First-principles data

ωB97M-V/SMD//B3LYP-D4 predicts that the second intermediate in the aqueous cleavage of the Sn-O bond of Sn(OH)3-OGa(OH)2(H2O) (a cluster model of an oxide of In, Ga, Zn or Sn, such as IGZO or ITO) by HCl (3 further explicit waters, etchant at 1 mol/L, its parts already together, a path on which the metal first binds the new group; at this point: with the bond whole and a new group other than water on the metal) has a Sn-O WBO (bond to leaving group) of 0.40, an IAO atomic charge at the Sn centre of 1.84 e, a charge of the departing O atom in the intrinsic atomic orbital basis of -0.84 e and a Wiberg bond index of the newly formed Sn–Cl bond of 0.66.

r²SCAN ΔSCF gives the O atom (of those within 4 Å) whose 1s level changes most at interstitial H (charge -1) in amorphous Ga-Zn oxide (Ga:Zn = 1:1) (remark: not checked against measurements; a learned potential made the glass; without the cell's charged background, about 0.2 eV higher per unit of positive charge; some sites include a lasting rearrangement of the glass; most sites probably have a lower form) an O 1s core-level shift (CLS) averaged over 8 sites and referenced to the mean O binding energy in the defect-free film of -0.27 eV, an O 1s core-level shift (CLS) from the mean O 1s BE of the defect-free film, minimum across 8 sites of -0.87 eV and a shift in O 1s core-electron binding energy (ΔCEBE) from the O average of the film without defects, maximum of 8 sites of 0.26 eV.

DFT (r2SCAN) gives a Ga atom (bonded to 4 O; 3.98 Å from the defect) at interstitial H (charge -1; as H on metal; nearest metals Zn at 1.7 Å, In at 2.2 Å, In at 2.2 Å, Ga at 2.9 Å and In at 3.3 Å) in low-density amorphous InGaZnO4 (4.75 g/cm³) (remark: such values missed their lab check; a learned potential made the glass; usually not the lowest form at this charge; includes a lasting rearrangement of the glass) a ⁷¹Ga QCC (C_Q) of 22.2 MHz and an EFG asymmetry parameter η of 0.48.

ωB97X-D3(BJ) predicts that gaseous SO2 (name: sulfur dioxide) has a Hirshfeld partial charge on sulfur of 0.49 e and a Hirshfeld charge q(O) per atom of -0.24 e.